DFT results

At the hybrid DFT (HSE06) level, B2 Nb1 O6 Sr1 in P-1, triclinic shows a maximum absolute local magnetic moment on Nb (atomic-sphere integration) of 0.49 μ_B. At the DFT (r2SCAN) level, ZrNb in P4/nmm shows a free-carrier plasma frequency of 5.76 eV, a Fermi-surface rms average of v_F of 4.31 ×10⁵ m/s, a product of electrical resistivity ρ and carrier mean free path λ of 6.76 ×10⁻¹⁶ Ω m², a lowest Drude plasma frequency of 4.74 eV, a maximum plasma frequency of 6.21 eV and a ρλ along the most favorable axis of 5.73 ×10⁻¹⁶ Ω m². At the DFT (r2SCAN) level, Ag2 Ba1 Pd4 in I4/mmm, tetragonal shows an average partial charge on barium by Bader partitioning of 1.25 e, an average partial charge on palladium by Bader partitioning of -0.31 e and an average partial charge on silver by Bader partitioning of 0.00 e. At the r2SCAN+rVV10 level, Fr2 Pt3 Te4 in Fmmm, orthorhombic shows a Pt 5d orbital occupancy per atom of 9.1, a centre of gravity of the occupied Pt 5d states with respect to the top of the valence band of -2.61 eV, a Te 5s orbital occupancy per atom of 1.8, a centre of gravity of the occupied Te 5s states with respect to the top of the valence band of -11.45 eV, a Te 5p orbital occupancy per atom of 4.4 and a centre of gravity of the occupied Te 5p states with respect to the top of the valence band of -2.99 eV.